{"compound": "Y- and F-doped o-ZrO2 (Pca2₁), Y on 3.12% of cation sites and F on 1.56% of anion sites", "system": "zero stress, single Zr31YO63F SQS, lowest-energy unconstrained switching path found, 32 f.u. reversed", "method": "DFT-LDA", "remark": "not checked against measurements; its saddle is one of uniform reversal", "polarization switching barrier [meV per formula unit]": 35.5}
{"compound": "wurtzite GaN with Gd on 8.33% of the cation sites", "system": "(0001) film at +1% biaxial strain, one quasi-random Ga44Gd4N48 cell, uniform polarization reversal through the layered hexagonal structure", "method": "DFT-LDA", "remark": "not checked against measurements", "polarization switching barrier [meV per formula unit]": 463.6, "total energy change on polarization reversal with the dopant configuration frozen [meV per formula unit]": 0.4}